Calculated properties

According to HSE06 on r2SCAN geometries, AlN (space group P6$_3$mc) (wurtzite structure, in uniaxial strain normal to (11-20), lateral lattice held) (remark: past the first instability in r2SCAN; on a coarse k-mesh that may miss the band edges) has a band gap at the r2SCAN maximum stress of 2.90 eV. According to DFT-r2SCAN, GaAs (space group F-43m) (in compression along [111], other stresses relaxed) (remark: on a k-mesh that may miss the band edges) has a theoretical band gap at 10% compressive strain of 0.00 eV, a theoretical band gap at 12% compressive strain of 0.00 eV, a theoretical band gap at 14% compressive strain of 0.00 eV, a theoretical band gap at 16% compressive strain of 0.00 eV and a theoretical band gap at 18% compressive strain of 0.00 eV. According to HSE06 on r2SCAN geometries, Al$_2$O$_3$ (space group R$\bar{3}$c) (corundum-type structure, in compression along [10-10], other stresses relaxed) (remark: past the first instability in r2SCAN; on a coarse k-mesh that may miss the band edges) has a band gap at the r2SCAN maximum stress of 3.25 eV. At the DFT-HSE06 level, the Σ5 (740)/(810)[001] asymmetric tilt grain boundary in diamond-cubic Si (remark: from thin grains and few k-points, so it can be tenths of an eV off) shows a theoretical band gap of 1.41 eV, a highest occupied state energy referenced to the bulk valence-band maximum of -0.12 eV and a lowest unoccupied level relative to the bulk conduction band minimum of 0.16 eV.